Calculated properties

1. Bi2 La6 Zn1 (10-10) (P-62m), film 22.4 angstroms in thickness: r2SCAN meta-GGA ⟨dNN⟩ 3.225 Å, slab thickness between the outermost nuclei 20.83 Å, shortest interatomic distance 3.040 Å
2. As1 La2 O2 P1 Pd2 (P4mm): DFT (PBEsol) DOS near EF (about ±0.4 eV) 0.407 states/eV per atom
3. Cs2SnZn2Te4 (C2/m), (010) surface, 4.5 Å film: r2SCAN meta-GGA surface energy σ 0.20 J/m^2
4. Ir1 Sr1 Zn2 (P63/mmc), Zn-site Al (AlZn), 1 in every 16 substituted: r2SCAN+SOC (remark: doubtful: it includes the strain energy of another functional's geometry) substitution energy E_sub -0.77 eV
5. As1 Ni2 (Fm-3m), As-site Ga (GaAs), with 25% gallium: WC DOS near EF (about ±0.4 eV) 0.712 states/eV per atom
6. Al3B3N3SbP2 (P31m): DFT-LDA (remark: doubtful: it includes the strain energy of another functional's geometry) ΔH_mix relative to AlBNP (P3m1) and AlBNSb (P3m1) -5.488 meV per atom
7. Pd2Se3 (Cmcm): LDA (VWN) (remark: doubtful: the gap is so narrow that the bands may be crossed or inverted) calculated bandgap energy 0.12 eV
8. Sn2Se3 (R-3c), (10-11) surface, 5.8 Å film: DFT (PBEsol) ionisation energy 5.02 eV